## interstitial O in amorphous In-Ga-Zn oxide (In:Ga:Zn = 2:1:3), mean over sites
HSE06 (relaxed in HSE06) + transition-state theory with r²SCAN prefactors results
remark: a learned potential made the glass; not checked against measurements; it may sooner change its charge at most sites; a lower hop is often missed
log₁₀ of the minimum-barrier O–O bond-hopping rate to another pair of O (per s), charge 0, at 100 °C: -6.9
log₁₀ of the minimum-barrier O–O bond-hopping rate to another pair of O (per s), charge 0, at 250 °C: -1.1
log₁₀ of the minimum-barrier O–O bond-hopping rate to another pair of O (per s), charge 0, at 400 °C: 2.2